Simulation summary

| Formula | Functional | Remark | Result |
|---|---|---|---|
| amorphous Si62Al32Sr6 oxynitride with 53% N | r²SCAN+rVV10 | a learned potential made the glass | ρ 3.080 g/cm^3; Young's modulus 173 GPa; average cation CN 4.32; average bond length 1.853 Å; formation energy per atom -2.00 eV/atom |
| amorphous Sn65Zn30Zr5 oxide | r²SCAN+rVV10 | a learned potential made the glass | ρ 6.260 g/cm^3; Young's modulus 119 GPa; average cation CN 5.41; average bond length 2.050 Å; formation energy per atom -1.81 eV/atom |
| amorphous GaGeSbTeSe (atomic ratio Ga:Ge:Sb:Te:Se = 12:11.5:24:44.1:8.4) | a learned potential | - | ρ 5.584 g/cm^3; atomic density (N) 30.89 atoms/nm³; mean coordination number 3.099 |
| amorphous GeTeS (atomic ratio Ge:Te:S = 6:44:50) | r²SCAN with HSE06's shift | a learned potential made the glass | real part of the refractive index at 1550 nm 3.546 |
| amorphous SiBN:H (34 at.% Si, 7 at.% B, 9 at.% N and 50 at.% H, 1.886 g/cm3) | r²SCAN+rVV10 | a learned potential made the glass | Young's modulus 60.4 GPa; average bond length 2.039 Å; formation energy per atom -0.0573 eV/atom; pressure 4.9 GPa |
| amorphous GeTeSe (atomic ratio Ge:Te:Se = 38:29:33) | r²SCAN with HSE06's shift | a learned potential made the glass; this method failed a lab check: Tauc gap, between like materials | calculated optical gap E_opt from Tauc extrapolation 0.784 eV |
| amorphous Zn–In–Al–O (24.2 at.% Zn, 13.9 at.% In, 6.7 at.% Al and 55.2 at.% O) | r²SCAN+rVV10 | a learned potential made the glass | ρ 5.624 g/cm^3; Young's modulus 101 GPa; average cation CN 4.59; average bond length 2.016 Å; formation energy per atom -1.89 eV/atom |
| amorphous In–Si–Mg–O (30.6 at.% In, 6.3 at.% Si, 2.4 at.% Mg and 60.8 at.% O) | r²SCAN with HSE06's shift | a learned potential made the glass | real part of the refractive index at 633 nm 1.992 |
| amorphous Hf–Nb–O (19.4 at.% Hf, 11.9 at.% Nb and 68.7 at.% O) | DFT (r2SCAN) | a learned potential made the glass | static dielectric constant ε0 20.3 |
| amorphous Hf–Ti–O (21 at.% Hf, 12.3 at.% Ti and 66.7 at.% O) | DFT (r2SCAN) | a learned potential made the glass | static dielectric constant ε0 22.1 |
| amorphous In–Si–Sn–O (26.8 at.% In, 9.1 at.% Si, 1.9 at.% Sn and 62.2 at.% O) | r²SCAN with HSE06's shift | a learned potential made the glass | real part of the refractive index at 633 nm 1.945 |
| amorphous Ta–Si–Nb–O (23.1 at.% Ta, 4.7 at.% Si, 1.5 at.% Nb and 70.8 at.% O) | r²SCAN with HSE06's shift | a learned potential made the glass | calculated optical gap E_opt from Tauc extrapolation 4.58 eV; real part of the refractive index at 633 nm 2.000 |
| amorphous As50In10Ge8Se32 | DFT (r2SCAN) | a learned potential made the glass | static dielectric constant ε0 16.2 |
| amorphous Sn61Ga19In12Zn8 oxide | r²SCAN with HSE06's shift | a learned potential made the glass | real part of the refractive index at 633 nm 2.068 |
| amorphous Hf–Zr–La–Mg–O (13.7 at.% Hf, 10.5 at.% Zr, 7.6 at.% La, 4.3 at.% Mg and 64 at.% O) | DFT (r2SCAN) | a learned potential made the glass | static dielectric constant ε0 22.1 |
| amorphous Hf–Zr–Si–O–N (27.2 at.% Hf, 6 at.% Zr, 2.1 at.% Si, 53.1 at.% O and 11.7 at.% N) | r²SCAN+rVV10 | a learned potential made the glass | ρ 8.651 g/cm^3; Young's modulus 155 GPa; average cation CN 6.12; average bond length 2.102 Å; formation energy per atom -3.28 eV/atom |
| amorphous Al–Zr–Pb–Ta–O (23 at.% Al, 7.7 at.% Zr, 5 at.% Pb, 2.7 at.% Ta and 61.6 at.% O) | r²SCAN with HSE06's shift | a learned potential made the glass | calculated optical gap E_opt from Tauc extrapolation 4.59 eV; real part of the refractive index at 633 nm 1.915 |
| amorphous GeAsTeSe (atomic ratio Ge:As:Te:Se = 35:15:11:39) | a learned potential | - | ρ 4.629 g/cm^3; atomic density (N) 34.21 atoms/nm³; mean coordination number 2.885 |
| amorphous Ge10Si5S85 | DFT (r2SCAN) | a learned potential made the glass | static dielectric constant ε0 4.81 |
| amorphous Ta–Mg–O (19.5 at.% Ta, 15.9 at.% Mg and 64.6 at.% O) | r²SCAN+rVV10 | a learned potential made the glass | ρ 6.554 g/cm^3; Young's modulus 113 GPa; average cation CN 5.42; average bond length 1.998 Å; formation energy per atom -3.04 eV/atom |
| amorphous Hf78Si9Al5Te8 oxide | r²SCAN with HSE06's shift | a learned potential made the glass | calculated optical gap E_opt from Tauc extrapolation 4.67 eV; real part of the refractive index at 633 nm 2.043 |
| amorphous Ti–Ta–O (25.8 at.% Ti, 6.5 at.% Ta and 67.7 at.% O) | r²SCAN+rVV10 | a learned potential made the glass | ρ 4.924 g/cm^3; Young's modulus 115 GPa; average cation CN 5.64; average bond length 1.941 Å; formation energy per atom -3.23 eV/atom |
| amorphous Si:H (82 at.% Si and 18 at.% H, 2.229 g/cm3) | r²SCAN+rVV10 | a learned potential made the glass | Young's modulus 102 GPa; average bond length 2.341 Å; formation energy per atom 0.236 eV/atom; pressure 2.3 GPa |
| amorphous Sn–In–Si–Zn–O (19.5 at.% Sn, 6.7 at.% In, 6.4 at.% Si, 2.8 at.% Zn and 64.6 at.% O) | r²SCAN with HSE06's shift | a learned potential made the glass | calculated optical gap E_opt from Tauc extrapolation 2.67 eV; real part of the refractive index at 633 nm 1.968 |